Simulation summary

Task: estimate the HSE06 result for C$_7$H$_7$BO$_3$ (space group Cc, No. 9).
Answer: calculated band gap 3.71 eV

Task: estimate the HSE06 result for Ba$_3$Rh$_2$O$_9$ (space group R$\bar{3}$c, No. 167).
Answer: calculated band gap 2.17 eV

Task: estimate the GW (G0W0 from r2SCAN) result for In$_2$AlSb$_3$ (space group I$\bar{4}$m2, No. 119).
Answer: calculated band gap 0.97 eV

Q: What does HSE06 give for NaCdF$_4$ (space group P2$_1$/c, No. 14)?
A: The calculated band gap is 1.49 eV.